When cubic GeTe(100) covered by orthorhombic YF3(010) is calculated with r2SCAN+rVV10, the work of separation W_sep is 0.284 J/m², the shortest interatomic distance across the interface is 2.96 Å and the interface dipole potential is -0.126 eV. When tetragonal CaO2(001) covered by cubic AuZn(110) is calculated with r2SCAN+rVV10 (remark: this method failed a lab check: work of separation), the work of separation W_sep is 1.37 J/m². When monoclinic NdNbO4(110) covered by hexagonal SrPd5(11-21) is calculated with r2SCAN+rVV10 (remark: this method failed a lab check: work of separation), the work of separation W_sep is 1.38 J/m². When tetragonal MgF2(100) covered by monoclinic Ga2Se3(010) is calculated with r2SCAN+rVV10, the work of separation W_sep is 0.181 J/m², the shortest interatomic distance across the interface is 2.20 Å and the interface dipole potential is 0.0314 eV. When cubic GaP(100) covered by orthorhombic CuSbS2(001) is calculated with r2SCAN+rVV10, the work of separation W_sep is 0.907 J/m², the shortest interatomic distance across the interface is 2.21 Å and the interface dipole potential is -0.0851 eV. We ran r2SCAN+rVV10 on hexagonal CoSn(0001) covered by cubic ScSe(100) and found that its work of separation W_sep is 2.00 J/m², its shortest interatomic distance across the interface is 2.27 Å and its ΔΦ (ScSe relative to CoSn) is -1.55 eV. When cubic AlAs(110) covered by cubic CeO2(110) is calculated with r2SCAN+rVV10, the work of separation W_sep is 1.98 J/m², the shortest interatomic distance across the interface is 1.77 Å and the interface dipole potential is -2.07 eV. When tetragonal Ga2AsP(100) [zincblende (110)] covered by cubic CoAl(110) is calculated with r2SCAN+rVV10 (remark: this method failed a lab check: work of separation), the work of separation W_sep is 2.16 J/m². We ran r2SCAN+rVV10 on tetragonal WSi2(110) covered by hexagonal ZrTe(11-20) and found that its work of separation W_sep is 2.36 J/m², its shortest interatomic distance across the interface is 2.64 Å and its ΔΦ (ZrTe relative to WSi2) is -0.610 eV. When cubic SrF2(111) covered by rhombohedral KErS2(0001) is calculated with r2SCAN+rVV10, the work of separation W_sep is 0.299 J/m², the shortest interatomic distance across the interface is 2.74 Å and the interface dipole potential is -1.25 eV. When cubic Ge(100) covered by tetragonal SrHCl(001) is calculated with r2SCAN+rVV10, the work of separation W_sep is 0.326 J/m², the shortest interatomic distance across the interface is 3.57 Å and the interface dipole potential is 0.532 eV. When I4/mmm KrF2(101) on Pm-3m CsCl(110), fit 3 is calculated with r2SCAN+rVV10, the work of separation W_sep is 0.223 J/m², the shortest interatomic distance across the interface is 2.35 Å and the interface dipole potential is 0.951 eV. When hexagonal NbN(10-10) covered by cubic Ag(100) is calculated with r2SCAN+rVV10, the work of separation W_sep is 1.86 J/m², the shortest interatomic distance across the interface is 2.26 Å and the ΔΦ (Ag relative to NbN) is -1.36 eV. When cubic Cu(100) covered by tetragonal Mn2Au(001) is calculated with r2SCAN+rVV10, the work of separation W_sep is 2.83 J/m², the shortest interatomic distance across the interface is 2.45 Å and the ΔΦ (Mn2Au relative to Cu) is 0.0118 eV. When hexagonal GaN(10-10) covered by cubic CoSi(111) is calculated with r2SCAN+rVV10 (remark: this method failed a lab check: work of separation), the work of separation W_sep is 2.85 J/m². We ran r2SCAN+rVV10 on tetragonal AlInAs2(001) [zincblende (100)] covered by tetragonal Sr2ZnN2(001) and found that its work of separation W_sep is 0.938 J/m², its shortest interatomic distance across the interface is 2.08 Å and its interface dipole potential is -2.00 eV. We ran r2SCAN+rVV10 on tetragonal TaP(101) covered by tetragonal Nb3B2(100) and found that its work of separation W_sep is 4.91 J/m², its shortest interatomic distance across the interface is 2.34 Å and its ΔΦ (Nb3B2 relative to TaP) is -0.782 eV. We ran r2SCAN+rVV10 on cubic PbSe(110) covered by cubic Co(110) (remark: this method failed a lab check: work of separation) and found that its work of separation W_sep is 1.81 J/m². When tetragonal CuInSe2(101) covered by orthorhombic LiC(011), coincidence cell 2 is calculated with r2SCAN+rVV10, the work of separation W_sep is 0.559 J/m², the shortest interatomic distance across the interface is 1.88 Å and the interface dipole potential is -1.27 eV. When rhombohedral CdCl2(0001) covered by tetragonal TiH2(101) is calculated with r2SCAN+rVV10 (remark: this method failed a lab check: work of separation), the work of separation W_sep is 0.244 J/m². When 4H SiC(10-10) covered by cubic TiN(100) is calculated with r2SCAN+rVV10 (remark: this method failed a lab check: work of separation), the work of separation W_sep is 1.90 J/m². We ran r2SCAN+rVV10 on cubic ScPdSb(110) covered by cubic La2Hf2O7(110) and found that its work of separation W_sep is 0.971 J/m², its shortest interatomic distance across the interface is 1.89 Å and its interface dipole potential is -1.15 eV. When rhombohedral CdCl2(0001) covered by cubic AlP(111)A is calculated with r2SCAN+rVV10, the work of separation W_sep is 0.451 J/m², the shortest interatomic distance across the interface is 2.15 Å and the interface dipole potential is -0.483 eV. When cubic KHgF3(100) covered by tetragonal Ba2PbO4(110), coincidence cell 4 is calculated with r2SCAN+rVV10, the work of separation W_sep is 1.58 J/m², the shortest interatomic distance across the interface is 2.01 Å and the interface dipole potential is 0.168 eV.